Crystal; Symmetry; Case; Method; Remark; Result
a-GaZnO (Ga:Zn = 5:1); -; "Ga atom (bonded to 5 O; 3.97 Å from the defect) at interstitial H (charge -1; as a hydroxyl; nearest metals Ga at 2.4 Å, Ga at 2.5 Å, Ga at 2.6 Å, Ga at 3.1 Å and Ga at 3.2 Å)"; r2SCAN; "not checked against measurements; a learned potential made the glass; metals trap two of the electrons; includes a lasting rearrangement of the glass; without the cell's charged background, about 0.2 eV higher per unit of positive charge; with the core hole its sign may differ"; "initial-state ΔBE(Ga 1s) vs. the Ga mean in the defect-free film 0.19 eV; initial-state chemical shift of the Ga 1s XPS binding energy from the same atom's defect-free value -0.04 eV"
TiSi2; Cmcm; Ar trapped at a vacancy of Ti, Ar next to 10 Si and 2 Ti; r2SCAN+rVV10 on rescaled r2SCAN geometries; "not checked against measurements; the lowest interstitial has a host atom off its site, which may take a high barrier to reach; the small cell strains the interstitial, raising its energy"; "ZPE-uncorrected E_bind(Ar_i–vacancy) with attraction taken as positive 4.28 eV; Ar–vacancy binding energy (relative to interstitial Ar, positive for attraction, with r2SCAN ZPE correction) 4.28 eV"
a-GaZnO (Ga:Zn = 1:5); -; "Zn atom (bonded to 4 O; to 5 O without the defect; 2.36 Å from the defect) at an O vacancy (charge 0; the missing O was bonded to 4 Zn; nearest metals Zn at 1.5 Å, Zn at 1.7 Å, Zn at 2.4 Å, Zn at 2.9 Å and Zn at 3.0 Å)"; r2SCAN; "not checked against measurements; a learned potential made the glass; includes a lasting rearrangement of the glass; with the core hole its sign may differ"; "initial-state ΔBE(Zn 1s) vs. the Zn mean in the defect-free film -0.24 eV; initial-state chemical shift of the Zn 1s XPS binding energy from the same atom's defect-free value 0.32 eV"
N_O with added F near the a-HfO2/a-In2O3 interface; -; distance from interface 1 into the amorphous In2O3: 0.6 Å; r2SCAN; "one site in one model; one charge is only metastable; the glass itself may hold the carrier; includes a wider rearrangement of the stack; its depth differs with its charge; the same calculation in HSE06 missed its lab check"; "(+2/+1) charge transition level above the VBM of amorphous In2O3 1.33 eV; (+1/0) charge transition level above the VBM of amorphous In2O3 1.32 eV; (0/-1) charge transition level above the VBM of amorphous In2O3 1.46 eV"
AlF on Ir(100); -; surface cell area 1.19 nm²; optB88-vdW//rev-vdW-DF2; "not checked against measurements; lies above a mixture of thinner and denser layers in rev-vdW-DF2"; mean adsorption energy (per adsorbate, negative for favorable adsorption) at a surface density of 5.0 nm⁻² -4.09 eV
polar o-ZrO2 with 6.25% of the cations replaced by Sr and 3.12% of the O sites left vacant as compensation; -; (001) layer, -2% biaxial strain, one quasi-random Zr30Sr2O62 structure, lowest polarization-inversion path found with no constraint on the path, 32 formula units; r2SCAN+rVV10; -; "transition-state cell volume normalised by the number of cation sites 33.49 Å^3; theoretical band gap (at the transition state) 4.01 eV"
Si(001)-2×1 with all other surface sites capped by H; -; band of the symmetric Ge-H stretch of GeH2 bonded to Ge and Si (one mode per cell) at the reacting site after the step Ge2H6(g) → Ge2H5* + H* (at the two atoms of one dimer (bare Si and bare Si)), cell area 2.4 nm²; PBEsol; "not checked against measurements; the product may have lower forms; rough, from few k-points"; integrated IR absorption intensity per cell, summed over both in-plane polarisations 130 km/mol
gaseous Sn(MeCp)2; -; name: bis(methylcyclopentadienyl)tin; ωB97M-V//ωB97X-D3(BJ); -; "C 2p character of the vertically ionized orbital 96 %; RMS radius of the orbital vacated by vertical ionization 2.8 Å"
AlN:Sr,Hf (4.17 and 4.17 cat%, respectively), layered hexagonal structure with the layers fixed flat; -; cell and ions relaxed to zero stress, single Al44Sr2Hf2N48 SQS cell; r2SCAN+rVV10; -; "effective CN of Al 4.5; average bond length of Al 1.953 Å; effective CN of Sr 5.0; average bond length of Sr 2.304 Å; effective CN of Hf 4.8; average bond length of Hf 2.089 Å"
a-InGaZnO4 cooled at a rate of 3 × 10¹² K/s; -; "O atom (bonded to 2 In and 1 Zn; 3.46 Å from the defect) at an O vacancy holding one H (charge -1; as H on metal; the missing O was bonded to 2 In and 2 Zn; nearest metals In at 1.7 Å, Zn at 1.9 Å, In at 2.1 Å, Zn at 2.4 Å and Ga at 3.4 Å)"; r2SCAN; "such values missed their lab check; a learned potential made the glass; it may ionize in a larger cell; metals trap two of the electrons, and in HSE06 such forms are almost never as stable as charge +1"; "¹⁷O quadrupole coupling C_Q (eQV_zz/h) 5.76 MHz; electric field gradient asymmetry parameter 0.36"
theta-Al2O3; -; hafnium at the aluminum position next to hafnium at the aluminum position, charge +1, spin 1/2, on the Al site with 6 O at a mean 1.93 Å and the Al site with 6 O at a mean 1.93 Å, about Cs symmetry, nucleus: Al with 4 O at 1.74 to 1.75 Å, 3.31 Å from the atom with the most spin; HSE06; -; "²⁷Al nuclear quadrupole coupling constant (NQCC) 3.49 MHz; asymmetry parameter η 0.06; Voronoi spin population of the atom 0.003 electrons; atomic s spin population ρs (PAW sphere) 0.001 electrons; p-orbital spin population in the atom's PAW sphere 0.001 electrons; d-orbital spin population in the atom's PAW sphere 0.001 electrons"
a perfect crystal of fcc Cu; -; pulled normal to (335) at 0 K with the lateral lattice held and no shear, in its smallest cell, which allows no slip, tension positive; RPBE; -; "σnn(ε = 18%) 17.4 GPa; σnn(ε = 21%) 17.8 GPa; σnn(ε = 22.5%) 17.8 GPa; σnn(ε = 23.25%) 17.8 GPa; σnn(ε = 24%) 17.8 GPa; σnn(ε = 27%) 17.5 GPa"
regular Si-Si bond with added 2 H near the interface of Si4O5N2 on Si(001); -; distance from interface 2 into the amorphous Si4O5N2: 0.1 Å; r2SCAN; "one site in one model; a lower state of another sort isn't counted; not checked against measurements"; passivation reaction energy referenced to molecular H2 (EF at Si mid-gap, negative = exothermic) 0.53 eV
amorphous In-Ga-Zn-O (In:Ga:Zn = 3:2:1); -; "O atom (bonded to 2 In and 1 Ga; 3.78 Å from the defect) at interstitial H (charge -1; as H on metal; nearest metals Ga at 1.7 Å, In at 2.1 Å, In at 2.1 Å, In at 2.9 Å and Ga at 3.2 Å)"; r2SCAN; "such values missed their lab check; a learned potential made the glass; usually not the lowest form at this charge"; "¹⁷O quadrupole coupling C_Q (eQV_zz/h) 1.91 MHz; electric field gradient asymmetry parameter 0.34"
clean Y2O3(111) surface of the bixbyite phase; -; reaction Y* + 3 HCl(g) + PEt3(g) → Y vacancy holding 3 H + YCl3(PEt3)(g) at a top Y atom (originally bonded to 5 O), 1.94 nm² surface cell; r2SCAN+rVV10; not checked against measurements; net reaction energy per atom removed -1.81 eV
4H-SiC; -; magnesium at the silicon position next to interstitial hydrogen, lowest-energy configuration for each charge state; DD-r2SCAN; not checked against measurements; "relaxation volume in charge state +1 with the Fermi level at the valence band maximum 9.1 Å^3; ΔV_rel (q = +1, EF = EC) 9.6 Å^3; ∂E^f/∂ε_biax, (001) plane, tensile ε > 0, q = +1, EF = VBM -300 meV/%; strain sensitivity of the defect formation energy under [100] uniaxial tensile stress, signed minimum over orientations (q = +1, Fermi level at VBM) -122 meV/%; upper limit over orientations of the formation energy vs. tensile strain slope, uniaxial stress along [100], charge +1, Fermi energy at the valence band edge -114 meV/%"